## O interstitial at the asymmetric Σ27 (1 -4 1)/(-11 -4 5) grain boundary in fcc Ir (35.4° misorientation), site 88 of 123, sorted from most to least stable with an ML potential, 1.06 solute atoms nm⁻²
r2SCAN results
d_min(O-Ir): 1.96 Å
q_Bader(O solute): -0.95 e
Voronoi cell volume of the O solute: 11.0 Å³